Computed values

r2SCAN+D3(BJ) run on alpha-SnO (P4/nmm), sheet, 2 layers finished: electron affinity = 3.48 eV [experimental value: SnO (P4/nmm): electron affinity 3.8 eV (printed film about 4 nm thick, UPS)]
PET-MAD-S 1.6 (machine-learned potential) run on cassiterite (SnO2), (001) surface, 8.1-Å-thick slab finished: surface energy = 2.20 J/m²